Simulation summary

a-InGaZnO (In:Ga:Zn = 1:2:1), O atom (bonded to 3 In and 1 Ga; to 2 In and 1 Ga without the defect; 3.59 Å from the defect) at an O vacancy (charge 0; the missing O was bonded to 2 In, 1 Ga and 1 Zn; nearest metals Zn at 1.7 Å, In at 2.1 Å, In at 2.1 Å, Ga at 2.5 Å and In at 3.3 Å) / LAK on r2SCAN geometries (remark: such values missed their lab check; a learned potential made the glass) / quadrupole coupling C_Q of ¹⁷O -2.67 MHz
clean InAs(110) surface, reaction SiH4(g) → SiH3* + H* (dissociative adsorption; SiH3 goes to the As atom and H to the In atom) at two bonded surface atoms (bare In and bare As), 1.57 nm² cell / HSE06-D3(BJ)//r2SCAN+rVV10 (remark: r2SCAN+rVV10 missed its lab check on barriers) / activation barrier (from the adsorbed state) 1.25 eV / transition-state energy (relative to the separated reactants) 0.82 eV / reverse barrier 0.28 eV / overall barrier (largest rise from any state to a later one) 1.25 eV